O vacancy near the o-HfO₂(100)/a-Al₂O₃ interface, 2.1 Å from interface 2 on the orthorhombic HfO₂ side, site coordinated by 3 Hf
functional: TASK
remark: one site in one model; shallow levels aren't counted
stable charge state with the Fermi level at the VBM of orthorhombic HfO₂: 2 e
stable charge state with the Fermi level at the CBM of orthorhombic HfO₂: -2 e

an O vacancy with added Cl near the interface of orthorhombic HfO2(100) on amorphous SiO2, 0.7 Å into the orthorhombic HfO2 from interface 1
functional: HSE06
remark: one site in one model; shallow levels aren't counted
stable charge state with the Fermi level at the VBM of orthorhombic HfO₂: 1 e
stable charge state with the Fermi level at the CBM of orthorhombic HfO₂: -1 e